Simulation summary

V_O–H complex near the a-Al2O3/a-SiO2 interface, depth in a-Al2O3 = 2.1 Å, relative to interface 1 | HISS (remark: one site in one model; a metastable level in HSE06; the passivant doesn't stay bonded at the defect; an unsure charge correction; its depth differs with its charge; the same calculation in HSE06 missed its lab check) | ε(+3/+2) − E_VBM, a-Al2O3: 4.36 eV